DFT results

| formula | space group | functional | remark | result |
|---|---|---|---|---|
| CaPtIn₂ | Cmcm | r2SCAN meta-GGA | - | net spin moment 0.00 μ_B/atom |
| Rb₂CaFeF₆ | Immm | r²SCAN+U | the magnetic order is undecided | max. atomic moment 3.49 μB; saturation magnetic polarisation Js 0.29 T; energy advantage of parallel spin alignment over the best alternative arrangement 0.0 meV per magnetic atom |
| GaHfTe | P4/nmm | DFT (PBE) | - | formation energy per atom -0.55 eV/atom |
| Na3LiBe4F12 | Ia-3 | r²SCAN+rVV10 | - | formation energy per atom -3.35 eV/atom |
| Ra₂BaUO₆ | P1 | DFT (PBEsol) | - | formation energy per atom -3.00 eV/atom |
| NaBaScP2 | I-4m2 | HSEsol | - | calculated direct gap Eg^dir 1.22 eV; crystallographic density Dx 3.57 g/cm3 |
| AlSi₃As | Cc | HSEsol | - | formation energy per atom -0.03 eV/atom |
| MnNi₆AlH₂ | Fm3̄m | r2SCAN meta-GGA | - | V/N 9.3 Å3/atom |